| Compound | System | Functional | Remark | Pristine-wall migration barrier for the same area of wall [eV] |
|---|---|---|---|---|
| paired Y_Hf and V_O at the 180° DW on (100) in o-HfO2 (Pca2_1) | tetragonal order retained and polar layers in registry across the DW, defect charge +1, sites (0, 0, 0) and (0.25, -0.25, -0.25) of the nonpolar reference cell, O site coordination 3, 1 pair/51 Å² of DW, DW propagation by intra-tetrahedral O displacement | PBEsol on r2SCAN+rVV10 geometries | not checked against measurements; depends on the cell's width | 0.321 |
| paired Y_Zr and V_O at the 180° DW on (010) in o-ZrO2 (Pca2_1) | Pbca-like DW, reversed tetragonal mode, in-register polar layers, q = +1, pair at nonpolar parent positions (0, 0, 0) and (-0.25, -0.25, 0.25), O site (CN = 3), ADW = 54 Å² per pair, DW motion via the through-cation-plane O path | r2SCAN+rVV10 | not checked against measurements | 0.656 |
| La_Hf–V_O defect pair at a 90° head-to-tail domain wall on the (011) plane of ferroelectric Hf0.5Zr0.5O2 (Pca21) | a twin that exchanges b and c, by the operation (a,c,b), cations ordered in planes that alternate along a, charge +1, defect at (0, 0, 0) and (0.25, -0.25, -0.25) of the non-polar parent's cell, 3-fold O site, one defect per 75 Å² of wall, wall moving with oxygen staying in its cation tetrahedron | LDA on r2SCAN+rVV10 geometries | not checked against measurements | 0.088 |
| a vacancy of N at the 180° domain wall on (10-10) in wurtzite AlN | the zigzag inversion boundary IDB*, charge +3, one defect per 93 Å² of wall, wall moving held flat | r2SCAN on r2SCAN+rVV10 geometries | not checked against measurements | 3.110 |
| co-substituted Y_Al–O_N pair at the 180° (10-10) DW in wurtzite-phase AlN | zigzag inversion domain boundary (IDB*), charge state q = +1, defect at fractional coordinates (0.333, 0.667, 0) and (0.333, 0.667, -0.5) of the non-polar parent cell, one defect per 93 Å² of wall, planar wall motion | PBEsol on r2SCAN+rVV10 geometries | not checked against measurements | 2.868 |
| head-to-tail 90° (101) domain wall in tetragonal PbTiO3 containing a substitutional Nb_Ti defect | charge state +1, defect at fractional coordinates (0.5, 0.5, 0.5) of the nonpolar parent cell, one defect per 89 Å² of domain wall | PBEsol on r2SCAN+rVV10 geometries | not checked against measurements; a lower bound | 0.047 |
| 180° domain wall on (010) in ferroelectric orthorhombic Pca2_1 HfO2 with Al substituted for Hf at the wall | with the tetragonal pattern reversed and the polar layers in register, which is locally Pbca, at -2% biaxial strain across the polar axis, charge -1, defect at (0, 0, 0) of the non-polar parent's cell, one defect per 52 Å² of wall, wall moving with oxygen crossing the cation plane | LDA on r2SCAN+rVV10 geometries | not checked against measurements | 0.775 |
| t-PbTiO3 with V_Pb at the 180° DW on (110) | coherently strained on SrTiO3, defect in the -2 charge state at (0, 0, 0) of the non-polar reference cell, areal defect density on the wall 1/91 Å⁻² | HSE06 on r2SCAN+rVV10 geometries | not checked against measurements; may not be converged with the cell's length | 0.432 |